- Pt2Li5Si in P-4m2, tetragonal: r2SCAN meta-GGA states at the Fermi level 0.27 per eV per atom
- NbPtGe in P-62m: r2SCAN meta-GGA states at the Fermi level 0.31 per eV per atom
- Tm3Ru4Ge13 in Pm-3n: r2SCAN meta-GGA states at the Fermi level 0.31 per eV per atom
- ZnPdLa6 in I4/mmm, tetragonal: r2SCAN meta-GGA states at the Fermi level 0.95 per eV per atom